DFT results

According to GW (G₀W₀@r2SCAN), Ag₂CdGeSe₂Te₂ [C2] has a QP renormalization factor Z_VBM of 0.70 and a quasiparticle residue at the bottom of the conduction band of 0.72.